Calculated properties

Formula  Symmetry  Functional  Bandwidth of hyperbolic dispersion [eV]  Metric chroma (C*)  Perceptual lightness L*  CIELAB a*  b*  Minimum ħω_p over polarizations [eV]
GaZn  I41md  r2SCAN  0.00  3  92  0.00  -3  7.96
CoFe7  Im-3m  r2SCAN  0.00  1  77  1  0.0  6.21
Bi5NiSrLi3  P4/nmm  r2SCAN  0.33  16  88  -7  15  1.13
Sc2Si3  P6/mmm  r2SCAN  0.00  2  76  2  -1  3.58
TaTi4Mg10CO9N5  P3m1  r2SCAN  0.41  23  39  23  -3  0.00
HfSc2Se4  Cmmm  r2SCAN  0.00  19  49  -8  -18  3.64
Al2Cu3  P-3m1  r2SCAN  0.00  23  84  4  23  6.02
TaSn2Se2  P63/mmc  r2SCAN  0.00  8  79  7  5  2.36
V2Ta6LaSr7O24  R3  r2SCAN  0.32  33  40  23  24  0.65
NdPrTe2  P-3m1  r2SCAN+rVV10  0.00  16  56  16  2  3.03
Zr2CCl2  P-3m1  r2SCAN  1.10  20  63  13  16  0.19
Al6CuPt2  P-3m1  r2SCAN  0.00  31  86  0.00  31  6.12